Calculated properties

With hybrid DFT (HSE06), we obtain for CaYFe2O5 (P4/mmm, no. 123) a polycrystalline transverse sound velocity of 3.566 km/s and a θD from the mean sound velocity of 517.1 K.
Calculations on ScIn2YN4 (Pmm2, no. 25) with DFT-PBEsol yield a polycrystalline transverse sound velocity of 2.620 km/s and a θD from the mean sound velocity of 351.1 K.
Calculations on InSiP (R3m, no. 160) with DFT (r2SCAN) yield a polycrystalline transverse sound velocity of 3.236 km/s and a θD from the mean sound velocity of 372.6 K.
With MACE-MPA-0 (machine-learned potential), we obtain for La4Ge2SSe (Imma, no. 74) (Imma order with 62% unlike pairs) a polycrystalline transverse sound velocity of 2.321 km/s and a θD from the mean sound velocity of 250.5 K.
With DFT-PBEsol, we obtain for Fe6CGe2 (P-62m, no. 189) a polycrystalline transverse sound velocity of 3.075 km/s and a θD from the mean sound velocity of 465.9 K.
With DFT (r2SCAN), we obtain for Mn4Ni5 (I4/mmm, no. 139) (remark: not the ground state) a polycrystalline transverse sound velocity of 3.000 km/s and a θD from the mean sound velocity of 431.7 K.
With PET-OMat-S (machine-learned potential), we obtain for Hf2Ni4ZnGa (P312, no. 149) a polycrystalline transverse sound velocity of 2.404 km/s and a θD from the mean sound velocity of 330.1 K.
Calculations on Cd4SSe3 (Pmm2, no. 25) with hybrid DFT (HSE06) yield a polycrystalline transverse sound velocity of 1.792 km/s and a θD from the mean sound velocity of 197.5 K.
Calculations on Ag2ZnGeSe3Te (Ama2, no. 40) with PET-OMAD-S (machine-learned potential) yield a polycrystalline transverse sound velocity of 1.534 km/s and a θD from the mean sound velocity of 174.8 K.
With PET-OMat-S (machine-learned potential), we obtain for Ba2Ir3Pt (Cm, no. 8) a polycrystalline transverse sound velocity of 1.690 km/s and a θD from the mean sound velocity of 203.9 K.
Calculations on AlBN2 (P3m1, no. 156) with DFT-PBEsol yield a polycrystalline transverse sound velocity of 6.529 km/s and a θD from the mean sound velocity of 1071 K.
Calculations on Mn2Ga2AlIn (Cm, no. 8) with PET-OMat-S (machine-learned potential) yield a polycrystalline transverse sound velocity of 3.049 km/s and a θD from the mean sound velocity of 388.9 K.
With hybrid DFT (HSE06), we obtain for La2TaN3O (Immm) a polycrystalline transverse sound velocity of 3.541 km/s and a θD from the mean sound velocity of 478.8 K.
With DFT-PBEsol, we obtain for Fe2IrCo2NiGa2 (P-4m2, no. 115) a polycrystalline transverse sound velocity of 2.680 km/s and a θD from the mean sound velocity of 392.7 K.
Calculations on PtNi3Cu2 (P-3m1, no. 164) with DFT (r2SCAN) yield a polycrystalline transverse sound velocity of 2.660 km/s and a θD from the mean sound velocity of 390.3 K.
With PET-OMat-S (machine-learned potential), we obtain for NaPrRuH6 (P4/nmm, no. 129) a polycrystalline transverse sound velocity of 2.227 km/s and a θD from the mean sound velocity of 327.9 K.